Simulation summary

Compound; Symmetry; Case; Theory; Result
Rb5SrK2Zn4Ge4; No. 1; closely spaced dopants; PBEsol+D3(BJ); "calculated max. energy gap near EF 0.279 eV; calculated E_LUMO − E_HOMO 0.000 eV"
CsO3Br; No. 160; Se-on-Br substitution, sublattice concentration 1/9; HSE06; "calculated max. energy gap near EF 3.463 eV; calculated E_LUMO − E_HOMO 2.314 eV; total magnetic moment per cell 1 μ_B; largest local spin magnetic moment μ_spin 0.199 μ_B"
BeCd4S5; No. 82; Te-on-S substitution (next to 4 Cd), sublattice concentration 1/15; r2SCAN; "calculated max. energy gap near EF 1.893 eV; calculated E_LUMO − E_HOMO 1.893 eV"
In5AlP3Sb3; Cm; -; HSE06; "calculated max. energy gap near EF 0.562 eV; calculated E_LUMO − E_HOMO 0.562 eV"